formula, space group, system, theory, remark, result
Hf3B2Bi, P63/mmc, "neutral Hf vacancy (6-fold site), 36-atom cell, from the pure elements", HSE06, doubtful: it includes the strain energy of another functional's geometry, formation energy E_f 8.95 eV
antifluorite Mg2Ge, Fm-3m, "(110) surface, 9.0 Å thick layer", HSE06, doubtful: it includes the strain energy of another functional's geometry, surface energy 0.81 J/m^2
CrAl4, -, "(101) film, about 12 Å thick ({215} on the underlying tetragonal axes), with Ga for the outermost Al", HSE06, -, net magnetization 0.57 μB/atom
Ca2MgPd4Sb3, P-4m2, "neutral Mg-on-Pd antisite (site 2 of 3), 30-atom cell, from the pure elements", MACE-MPA-0 (machine-learned potential), -, formation energy E_f 0.27 eV
RuRhNiAl3, P4mm, -, N12, -, heat of formation -0.84 eV atom⁻¹
Cu3BiSe4, Pmn21, -, HSE06, -, average DOS within approximately ±0.4 eV of the Fermi level 0.291 states/eV per atom
La6PtZn5, Cmmm, -, PBEsol, -, heat of formation -0.40 eV atom⁻¹
SrAgAl2Si, Imm2, -, r2SCAN+SOC, -, average DOS within approximately ±0.2 eV of the Fermi level 0.216 states/eV per atom
Pt3Ag2, R-3m, -, r2SCAN+SOC, -, average DOS within approximately ±0.2 eV of the Fermi level 0.714 states/eV per atom
CrB-type YGe, -, "(110) surface, 11.8 Å thick layer", optB88-vdW, -, workfunction 2.64 eV
ScZr4N5, I4/m, "(110) surface, 15.2 Å thick layer", r2SCAN, -, ⟨dNN⟩ 2.198 Å; slab thickness d between the centres of the outermost atoms 14.19 Å; minimum atomic pair distance r_min 2.061 Å
ZnTe, R-3m, "freestanding sheet, 2 layers thick", rSCAN, -, average electron effective mass 0.11 m_0